First-principles data

Formula, Space group, Case, Method, Remark, Result
HCOOH* + F* → HCOO* + HF* on Ir(211) predosed to 12.8 F per nm², -, surface cell area 1.09 nm², harmonic transition-state theory on rev-vdW-DF2, "this method missed its lab check on clean surfaces' barriers; the layer rearranges into a higher form than its reference, and a lower one may exist; an adsorbed state may be short-lived", log10 of the backward rate constant in site⁻¹ s⁻¹ at 300 °C and unit coverages 6.9
cubic Y2O3, -, "Ca on the Y site complexed with F on the O site (Ca_Y–F_O), charge +1, spin 1/2, on the Y site with 6 O at a mean 2.28 Å, about C1 symmetry, nucleus: Ca with 5 O at 2.28 to 2.48 Å and 1 F at 2.43 Å, part of the defect, 2.48 Å from the atom with the most spin", r²SCAN on HSE06 geometries, -, ⁴³Ca nuclear quadrupole coupling constant -4.64 MHz; N↑ − N↓ in the atom's Voronoi cell -0.002 electrons
SiO2 on InGaZnO4 (both amorphous), -, In atom (bonded to 5 O at 2.00 to 2.47 Å and 1 S at 2.60 Å; bonded to the added S; 0.3 Å into the amorphous SiO2 from the interface) at an O vacancy with added S (charge 0; 0.7 Å into the amorphous InGaZnO4 from the interface) in a stack, HSE06, one small model of the interface, "indium partial atomic charge (IAO scheme, ground state) 1.21 e"
amorphous SiO2 with 4.1 OH per nm², -, "band of the torsion of OH bonded to Si (one mode per cell) at the reacting site after the step O-H* + O-Hf(OH)3* → (O)2Hf(OH)2* + H2O (earlier: HfCl4 binds at O-H and loses Cl as HCl, then H2O replaces the grafted group's Cl with OH, releasing HCl (three times)), 1.5 nm² cell", rev-vdW-DF2, "such values missed their lab check in r2SCAN+rVV10; one small patch, and a learned potential made the glass; the product may have lower forms", band position (harmonic approximation) 797 cm^-1
beta-Si3N4, P63/m, "P on Si's site next to Ti on Si's site, charge -2, spin 1/2, about C1 symmetry, nucleus: Ti with 4 N at 1.93 to 1.99 Å, part of the defect and with the most spin", DD-PBE0 on HSE06 geometries, -, N↑ − N↓ in the atom's Voronoi cell 0.843 electrons
the reaction Ru(Me-amd)2(CO)2* → Ru(Me-amd)2(CO)* + CO* on Ru/Si-terminated CsCl-type RuSi(110), -, "Me-amd: N,N'-dimethylacetamidinate", RPBE//rev-vdW-DF2, this method puts whole depositions too far uphill, "reaction energy relative to isolated adsorbed species, without coadsorbate interactions -1.85 eV"
InAl3P4, P-43m, "Zr on Al's site, an ordered alloy", HSE06, less sure for a partly filled d or f shell; the host's gap may be too narrow; this method missed its lab check, ε(0/+1) − E_v 1.63 eV; E_c − ε(0/+1) 0.77 eV
non-crystalline Ga-Zn oxide of metal composition Ga:Zn = 5:1, -, "O atom (bonded to 3 Ga at 1.83 to 1.96 Å), quenched sample no. 7, free of defects", LAK on r²SCAN geometries, such values missed their lab check; a learned potential made the glass, ¹⁷O NMR quadrupolar coupling parameter C_Q 4.90 MHz
"N,F-codoped polar orthorhombic Hf0.5Zr0.5O2 (Pca2_1) with N on 3.12% and F on 3.12% of the anion sites", -, "unstressed, one Hf16Zr16O60N2F2 SQS, +P to −P along the lowest unconstrained path located, 32 f.u. switched", r²SCAN+rVV10, -, transition-state cell volume normalised by the number of cation sites 33.42 Å^3; computed band gap (at the transition state) 4.15 eV
"breaking of the Sc-O bond in a cluster model of Sc2O3, Sc(OH)2(H2O)-OSc(OH)2(H2O), on reaction with H3PO4 in the aqueous phase", -, "plus 3 explicit H2O, etchant conc. 1 M, route beginning with attachment of the incoming group to the metal", LC-ωPBE-D3(BJ)/SMD//B3LYP-D4, "this method missed its lab check; includes the metal's uptake of water; the metal may hold too few waters; forms with a further bridge, which can be much lower, were left out", Gibbs free energy of TS2 (Sc–O bond cleavage with H transfer) relative to the separated reactants at 25 °C -110.3 kJ/mol
"Si(100)-(2×1):H,OH with one of each on every dimer and all OH along the same edge of the row", -, "C atom (in COS; bonded to O and S, and to Si of the surface) of reacted COS (inserted into a surface Si-Si bond), coverage = 0.85/nm2", r²SCAN ΔSCF on r²SCAN+rVV10 geometries, "not checked against measurements; the surface is metastable, as it has a lower form; other products may be lower", initial-state effect on the carbon 1s binding-energy shift with respect to C bound to O and S in gas-phase COS -1.08 eV
gaseous TiH(vinyl)3⁺, -, "doublet, rearranged, cation of: hydridotrivinyltitanium", ωB97X-D3(BJ), -, Hirshfeld charge on Ti 0.51 e; Ti Hirshfeld spin population 0.79
Cd-substituted perovskite SrZrO3 (1 Cd on Sr sites per 8 formula units), -, "stress-free cell, Pm, pseudocubic setting with a ≤ b ≤ c", LDA, not checked against measurements, "lattice constant a 4.032 angstrom; b-axis lattice constant 4.042 angstrom; cell parameter along the c axis 4.047 angstrom; unit-cell volume per formula unit (V/Z) 65.95 Å^3; ⟨B–X–B⟩ angle (B = octahedral cation, X = bridging anion) 152.2 deg; largest cell-angle deviation Δθ_max from 90° 0.5 deg"
Rh, Fm-3m, "Ti-H pair (Ti on Rh's site and interstitial H), 108-site supercell, 4.27 Å apart, sharing 1 host neighbour, H beside 6 Rh", r2SCAN, -, relaxation volume difference ΔΩ_rel (pair minus sum of isolated defects) -0.1 Å^3; max. displacement of a matrix atom 0.06 angstrom; net Bader charge of titanium 1.53 e; shortest titanium-rhodium distance 2.66 angstrom; displacement of Ti from the ideal lattice site 0.01 angstrom; net Bader charge of hydrogen -0.08 e
C diffusion along the coincidence interface of Ru(0001) with β-Si3N4(0001), -, "surface cell ratio 25:3, misorientation 30°, ε1 = 2.6% and ε2 = 2.6% in Si3N4", RPBE, the same calculation in r2SCAN missed its lab check; an idealized interface, C interstitial migration barrier along [2-1-10] 1.50 eV; C interstitial migration barrier along [01-10] 1.50 eV
NbC, Fm-3m, "vacancy-mediated migration of vanadium, substituting for Nb, as a complex with a vacant Nb site", RPBE on r²SCAN geometries, not checked against measurements; the ideal crystal is unstable in this method, "vacancy–solute binding energy, positive for attraction 0.04 eV"
otherwise clean GaAs(111)A (2×2), -, "reaction Cl* + H* → HCl(g) (recombinative desorption) at two bonded surface atoms (Ga-Cl and As-H), 1.66 nm² surface cell", ωB97M-V//r²SCAN+rVV10, not checked against measurements, "energy of reaction to the separated products 1.09 eV; ΔE_rxn (adsorbed products, before desorption) 0.83 eV; desorption energy E_des (gaseous product) 0.26 eV"
TaB2, P6/mmm, "vacancy-mediated migration of Fe, substituting for Ta, as a complex with a vacant Ta site", r2SCAN, -, "net atomic charge of Fe from Bader analysis, lowest-energy state 0.58 e; magnetic moment of the iron atom in the minimum-energy configuration 1.90 μ_B; defect-induced volume change upon relaxation, lowest-energy state -5.5 Å^3; nearest iron-boron separation in the lowest-energy state 2.09 angstrom"
c-BN, -, "antisite N on the B sublattice (N_B), charge -1, spin 1/2, about Cs symmetry, nucleus: N with 4 B at 1.54 to 1.57 Å, 2.38 Å from the atom with the most spin, mean of 2 alike", r²SCAN on HSE06 geometries, -, ¹⁴N NQCC -0.39 MHz; N↑ − N↓ in the atom's Voronoi cell 0.019 electrons
zinc blende CdTe, F-43m, "H interstitial defect (H_i), N↑ − N↓ equivalent to 1 μB at q = 0 and 0 μB at q = -1", HSE06, "one charge is never the lowest (negative U); one vibration describes it poorly; from an extrapolated curve; such barriers missed their lab check, and real ones can be far lower", classical barrier for hole capture at charge state -1 (configuration-coordinate diagram) 0.05 eV
bare Mo(110), -, "Pt atom (bonded to 4 C, and to 4 Mo of the surface) of intact adsorbed Pt(MeCp)Me3, coverage 0.89 per nm²", PBEsol ΔSCF on r²SCAN+rVV10 geometries, "not checked against measurements; partly dissociated, with a bond stretched by over 18%; less sure for a transition metal in a compound", "core-level Pt 4f7/2 binding-energy shift (relative to Pt bonded to 8 C in gaseous Pt(MeCp)Me3, after adding the adsorbate-free surface's work function) -1.34 eV"
SiH3SiHSiH3 adsorbed on Ni/Si-terminated NiSi(111) precovered with 6.9 Cl per nm², -, 1.16 nm² cell, RPBE//rev-vdW-DF2, the same calculation in rev-vdW-DF2 missed its lab check on clean surfaces, energy of formation from SiH4(g) and H2(g) 1.14 eV; weakening of adsorption relative to the clean surface (positive if weaker) 1.45 eV
4H-SiC, P63mc, "Mo on the Si site (Mo_Si), 4H polytype, charge 0, spin 1, on the quasi-cubic site of Si, about C3v symmetry, nucleus: Si with 4 C at 1.86 to 1.89 Å, 3.12 Å from the atom with the most spin, mean of 9 alike", HSE06, -, N↑ − N↓ in the atom's Voronoi cell 0.018 electrons; spin-up minus spin-down s occupation in the atom's PAW sphere 0.005 electrons; spin-up minus spin-down p occupation in the atom's PAW sphere 0.008 electrons
HfO2, -, "recoiling Hf atom, monoclinic baddeleyite structure, axes a < b < c, β = 99°, bonded to 7 O, 192-atom cell at 0 K, kicked along [0.39 -0.19 -1], 57° from pointing at a bonded neighbour, on a line that passes 1.2 Å from the O atom 3.5 Å ahead", r²SCAN molecular dynamics, -, max. PKA displacement (E_PKA = 11.9 eV) 2.24 angstrom; max. PKA displacement (E_PKA = 14.3 eV) 2.36 angstrom; max. PKA displacement (E_PKA = 17.2 eV) 2.51 angstrom; max. PKA displacement (E_PKA = 20.6 eV) 2.67 angstrom; max. PKA displacement (E_PKA = 24.8 eV) 2.87 angstrom; max. PKA displacement (E_PKA = 29.7 eV) 3.12 angstrom